DFT results

C(110):H diamond, reaction SiH3(g) + H* → SiH4(g) (abstraction by a radical) at a surface C atom, 1.07 nm² cell
functional: RPBE//r²SCAN+rVV10
remark: r2SCAN+rVV10 missed its lab check on barriers
activation barrier (from the adsorbed state): 0.55 eV
transition-state energy (relative to the separated reactants): 0.66 eV
reverse barrier (from the adsorbed products): 0.41 eV
overall barrier (largest rise from any state to a later one, desorption included): 0.66 eV

Si₀.₅Ge₀.₅(100)-(2×1) with the single dangling bond of every dimer atom passivated by H, band of the N-C stretch of CH2 bonded to C and N (mixed with the C-C stretch of CH3 bonded to C; the lower in wavenumber of 2 such; one mode per cell) at the reacting site after the step Si-H* + Hf(NEtMe)4 → Si-Hf(NEtMe)3* + HNEtMe, 1.2 nm² cell
functional: r²SCAN+rVV10
remark: one random arrangement of the alloy; the product may have lower forms
mean length of the stretching bonds: 1.457 Å
Cartesian force constant between the bond's two atoms (along the bond): 18.4 eV/Å²
share of the named motion in the band: 31 %

MgAl2O4 spinel (space group Fd-3m), Nb on Mg's site, with the pure elements as reservoirs
functional: HSE
remark: a hybrid suits this metal reservoir poorly; not checked against measurements
formation energy with Fermi level at valence band top (charge -2): 20.12 eV

α-cristobalite SiO₂(101) with a single-silanol density of 4.9 nm⁻², reaction O-H* + LaCp3 → O-La(C5H5)2* + CpH (first ligand exchange), 1.63 nm² cell
functional: rev-vdW-DF2//r²SCAN+rVV10
remark: r2SCAN+rVV10 missed its lab check on barriers
activation barrier (from the adsorbed state): 0.63 eV
transition-state energy (relative to the separated reactants): -0.82 eV
reverse barrier (from the adsorbed products): 0.42 eV

Mo (space group Im-3m), randomly placed Mn atoms on Mo sites, 12.0 per 100 lattice sites, begun with parallel moments
functional: GGA-PBEsol
remark: from only two cells
mean size of an atom's magnetic moment: 0.27 μB
largest size of an atom's magnetic moment: 2.22 μB

γ-InSe (R3m) with 6.25 % of the Se atoms substituted by Cl, i.e. 1.1×10²¹ Cl per cm³, bulk layered crystal, periodic array of neutral dopants, site beside 3 In (in its layer's upper half, along z), at the undoped r2SCAN+rVV10 lattice
functional: r²SCAN on r²SCAN+rVV10 geometries
remark: not checked against measurements
change from spin-orbit coupling in the Fermi level's depth in the band (undoped host with as many electrons in rigid bands): -0.006 eV

cristobalite-like GeSe₂ (space group I4̄2d), Re atom occupying a Ge lattice site (ReGe)
functional: r²SCAN+rVV10
remark: this charge state isn't settled
distance from the Re atom to its nearest neighbour, Se (charge -2): 2.32 Å
displacement of the Re atom from the lattice site (charge -2): 0.45 Å
distance from the Re atom to its nearest neighbour, Se (charge -3): 2.28 Å
displacement of the Re atom from the lattice site (charge -3): 0.53 Å

dissociation of adsorbed Pt(CH₃)₂(CO)₂ into adsorbed Pt(CH₂)(CH₃)(CO)₂ and adsorbed H on the Si-terminated (011) surface of PtSi (b < a < c setting) precovered with 5.7 Cl per nm², 1.58 nm² cell
functional: r²SCAN+rVV10//rev-vdW-DF2
remark: the same calculation in rev-vdW-DF2 missed its lab check on clean surfaces' barriers; the surface itself rearranges; it binds differently on the clean surface
energy of the transition state less that on the clean surface, both relative to the gas: 2.27 eV